{"compound": "a single Re adatom on Cu(111)", "method": "PBEsol", "remark": "the same calculation in r2SCAN+rVV10 missed its lab check on metal adatoms", "adsorption energy referenced to the isolated gas-phase atom (negative if bound) [eV]": -3.325}
{"compound": "one adsorbed Ir atom on an Pt(100) substrate", "method": "PBEsol", "remark": "the same calculation in r2SCAN+rVV10 missed its lab check on metal adatoms; functionals disagree on its spin", "adsorption energy referenced to the isolated gas-phase atom (negative if bound) [eV]": -6.822}